1. Ag1 O6 Sb1 Ti2 in R3: LDA+U (remark: doubtful: it relaxed to a cell whose proportions differ from the given one's by over 8%) volume 12.4 Å³ per atom